First-principles data

- CH₃C(CH)NH₂ adsorbed on the Rh (111) facet: rev-vdW-DF2 shortest bond from adsorbate C to surface Rh 2.01 Å, shortest bond from adsorbate N to surface Rh 2.12 Å, longest C-C bond length within the adsorbate 1.51 Å, C-N bond length within the adsorbate 1.47 Å